First-principles data

Within r²SCAN molecular dynamics, one impact of a neutral 25 eV He atom on clean W(100) (incident along the normal, on a line that passes 0.19 Å from W 1.5 Å below the top and 0.21 Å from W 4.7 Å below the top, slab at 0 K, depths below the host's highest atom, negative above it) (remark: one trajectory, not a mean) is found to have a kinetic energy of the slab (at 11.1 fs) of 0.38 eV, a kinetic energy of the slab (at 13.7 fs) of 1.66 eV, a kinetic energy of the slab (at 17.8 fs) of 1.76 eV, a kinetic energy of the slab (at 19.8 fs) of 1.72 eV, a kinetic energy of the slab (at 21.8 fs) of 1.67 eV and a kinetic energy of the slab (at 25.6 fs) of 1.53 eV.